formula	symmetry	case	theory	result
gaseous Ta(NtBu)(NMe2)2⁻	-	singlet, anion of: (tert-butylimido)bis(dimethylamido)tantalum	ωB97X-D3(BJ)	ZPE correction 7.845 eV
β-Ga2O3	C2/m, no. 12	Re_Ga, on the 4i site with 6 O neighbours at a mean 2.00 Å	HSE06	nearest-neighbour distance dNN of Re (neighbour: O), charge +1 1.99 Å; off-center displacement of Re (charge state +1) 0.05 Å